According to DFT-r2SCAN, trigonal RhKCsF₆ in P3m1, #156 (remark: doubtful: the cells may be in different spin or electronic states, so their differences needn't come from the stated change) has a Cs₂RhF₆–K₂RhF₆ mixing energy (P3̄m1 endmembers as reference) of 13.18 meV/atom.